DFT results

At the GGA-PBEsol level, Ga_i^{×} in In4GaP5 in Cm, no. 8 (30-atom cell, from the pure elements) (remark: doubtful) shows a defect formation energy of 2.31 eV.
According to GGA-PBEsol, B_i^{×} in Zr2InC MAX phase (32-atom cell, from the pure elements) has a defect formation energy of 1.48 eV.
At the GGA-PBEsol level, a neutral Hf vacancy in AlB2-type HfB2 in P6/mmm (24-atom cell, Hf-rich) shows a defect formation energy of 5.81 eV.
According to r²SCAN+rVV10, a neutral O vacancy (4-fold site) in Hf3GeO8 in P-43m (24-atom cell, from the pure elements) (remark: doubtful: it includes the strain energy of another functional's geometry) has a defect formation energy of 4.80 eV.